Calculated properties

Sn₂Zr₃Se₈ [No. 12]; r²SCAN+rVV10; hole effective mass mh* at 8° from [001]: 0.31 m_0; hole effective mass at 8 degrees from the direction perpendicular to the bc plane: 0.45 m_0; hole effective mass along b: 0.93 m_0
CuAg₂Cl₂F [No. 36]; r²SCAN+rVV10; hole effective mass along the c axis: 6.4 m_0; hole effective mass along b: 7.5 m_0; effective mass of holes in the a direction: 18 m_0
C₅H₄ClNO₂ [No. 14]; r²SCAN+rVV10; effective mass of holes in the a direction: 1.4 m_0
NpAg₂O₄ [No. 12]; r2SCAN meta-GGA; hole mass 9° off the a-axis: 2.8 m_0; hole effective mass at 9° from the c* axis: 5.4 m_0; hole effective mass along b: 13 m_0
ZrZnSr₂S₅ [No. 36]; r2SCAN meta-GGA; hole effective mass along the c axis: 0.71 m_0; effective mass of holes in the a direction: 1.1 m_0; hole effective mass along b: 1.7 m_0
C3H6N4O3 [C2/c]; r²SCAN+rVV10; hole effective mass along b: 6.9 m_0; hole mass 2° off the a-axis: 12 m_0
Al₃AsTe₃ [No. 8]; r²SCAN+rVV10; hole effective mass along b: 0.26 m_0; hole effective mass at 4° from the c* axis: 2.6 m_0; hole mass 4° off the a-axis: 6.9 m_0
C₁₂H₁₅Cl₂NO₂S [No. 9]; r²SCAN+rVV10; hole mass 17° off the a-axis: 9.6 m_0; hole effective mass along b: 9.6 m_0
PdCs₂Br₂Cl₂ [No. 65]; r²SCAN+rVV10; hole effective mass along the c axis: 3.7 m_0; effective mass of holes in the a direction: 18 m_0; hole effective mass along b: 18 m_0
Mn₂AsPO₇ [No. 8]; r²SCAN+U; mh* at 5° from [101]: 6.7 m_0; hole effective mass mh* at 21° from [001]: 14 m_0
UNaI₄ [No. 12]; r²SCAN+rVV10; hole effective mass along b: 2.4 m_0
ScCuKF₆ [No. 5]; r2SCAN meta-GGA; mh* at 15° from [10−1]: 47 m_0
MgGeP₂O₈ [No. 12]; r2SCAN meta-GGA; hole effective mass along b: 1.1 m_0; mh* at 19° from [101]: 2.5 m_0; mh* at 9° from [10−1]: 12 m_0
C6H20I4N2O2Pb [P21/c]; r²SCAN+rVV10; hole effective mass along b: 0.45 m_0; hole effective mass mh* at 6° from [001]: 0.47 m_0; hole effective mass at 6 degrees from the direction perpendicular to the bc plane: 0.72 m_0
CoP4O12 [P21]; r²SCAN+U; hole effective mass along b: 4.1 m_0; effective mass of holes in the [101] direction: 8.1 m_0
CaV2TeO8 [C2/m]; r2SCAN meta-GGA; hole effective mass along b: 2.6 m_0; hole mass 4° off the a-axis: 4.5 m_0; hole effective mass at 4° from the c* axis: 7.1 m_0
AlZn₂CuTe₄ [No. 121]; r²SCAN+rVV10; effective mass of holes in the a–b plane: 0.57 m_0; hole effective mass along the c axis: 0.55 m_0
CdCs₂Cl₃F [No. 71]; r²SCAN+rVV10; hole effective mass along b: 0.96 m_0; hole effective mass along the c axis: 17 m_0; effective mass of holes in the a direction: 24 m_0
Cs2HBO2 [Cmc21]; r2SCAN meta-GGA; hole effective mass along b: 9.7 m_0; hole effective mass along the c axis: 10 m_0
C₂₀H₂₀N₄O₆S₂ [No. 2]; r²SCAN+rVV10; mh* at 9° from [110]: 9.8 m_0; mh* at 18° from [1−10]: 11 m_0
K3Fe2Cl9 [P-3m1]; r²SCAN+U+rVV10; effective mass of holes in the a–b plane: 2.1 m_0; hole effective mass along the c axis: 4.0 m_0
PtNiLa₂O₆ [No. 12]; r²SCAN+U; hole effective mass along b: 1.5 m_0; hole effective mass at 8 degrees from the direction perpendicular to the bc plane: 2.2 m_0; hole effective mass mh* at 8° from [001]: 2.6 m_0
C₃H₅N [No. 62]; r²SCAN+rVV10; hole effective mass along b: 1.5 m_0; hole effective mass along the c axis: 2.1 m_0; effective mass of holes in the a direction: 8.0 m_0
Bi₂NiFeTi₂ [No. 122]; r2SCAN meta-GGA; effective mass of holes in the a–b plane: 1.0 m_0; hole effective mass along the c axis: 14 m_0